Simulation summary

Calculations on Li10Zn4O9 (space group P42/nmc, tetragonal) (+1.5% biaxial (001) strain at constant perpendicular cell length) with r2SCAN+D3(BJ)-ATM yield a me* of 0.52 m_e. Calculations on SrHfPb2O6 (space group F-43m, cubic) with r2SCAN+rVV10 yield a ΔEf of -2.34 eV/atom. Calculations on Ti3Se4Te2 (space group C2/m, monoclinic) with OFR2 (remark: doubtful: it includes the strain energy of another functional's geometry) yield a ΔEf of -1.08 eV/atom. Calculations on Co3Al2 (space group P4/mmm, tetragonal) with DFT (r2SCAN) (remark: doubtful) yield a magnetic moment per atom of 0.52 μ_B/atom.